Simulation summary

With r2SCAN+U, we obtain for MnSr2O3Cl (space group #129) a solar absorptance at zero transmittance of 88 %, a T_vis of a 10 nm film of 88 %, a hyperbolic spectral bandwidth Δ(ħω) of 0.00 eV and a ⟨ε_2^inter⟩ (800–2500 nm) of 2.0.
With r2SCAN+rVV10, we obtain for BiGa4As3 (space group #38) an ε_2 at 0.5 eV excluding the intraband (Drude) term of 1.5, an ε_2 at 0.75 eV excluding the intraband (Drude) term of 2.0, an ε_2 at 1 eV excluding the intraband (Drude) term of 2.4, an ε_2 at 1.25 eV excluding the intraband (Drude) term of 2.9, an ε_2 at 1.5 eV excluding the intraband (Drude) term of 4.2 and an ε_2 at 2 eV excluding the intraband (Drude) term of 11.
Calculations on the 99Ru nuclear gamma resonance (NGR) spectrum of IrRuGe2 (space group #26) with r²SCAN yield a Ru IS vs. Ru metal of -0.58 mm/s, a Mössbauer quadrupole coupling of ruthenium of 0.41 mm/s, a principal EFG component V_zz at the Ru site of 5.23 ×10²¹ V/m² and an EFG asymmetry (Ru) of 0.82.
With r2SCAN+SOC, we obtain for Al2S2ICl (space group #8) a valence-band spin splitting of 3 meV, a coefficient α of the SOC-induced valence-band spin splitting of 0.11 eV Å and a CB spin splitting of 2 meV.
With r²SCAN, we obtain for AlZn2Ca8 (space group #71) an ε_2 at 3 eV excluding the intraband (Drude) term of 4.2 and an ε_2 at 5 eV excluding the intraband (Drude) term of 3.3.
With r2SCAN shifted to the HSE06 gap, we obtain for RaLi3As2 (space group #12) a refractive index n along [010] at λ = 589 nm of 3.11, a n (λ = 589 nm, E at 9° to a) of 3.16 and a n(589 nm) nearly ⊥ ab of 3.68.
Calculations on CuTcF7 (space group C2/c) with r²SCAN yield an E above hull of 0.0 meV/atom, a cohesion energy of 3.95 eV per atom and a ρ of 3.58 g/cm³.
Calculations on Pa2YS3 (space group #139) with r²SCAN yield a ΔE_f of -1.91 eV per atom.